First-principles data

compound, symmetry, method, result
tetragonal Ba2PdPt3Al4, P-4m2, r²SCAN, elastic shear modulus 19.3 GPa; Young's modulus (Y) 53.7 GPa; transverse contraction ratio 0.39; mass density 8.47 g/cc; inverse volume compressibility 84.6 GPa; universal anisotropic index 3.0
Cs3Ce2ScS6, C2/m, r2SCAN+rVV10, splitting between the top valence band and the next same-spin band 0.00 eV; energy separation between the spin-up and spin-down valence-band maxima 2.00 eV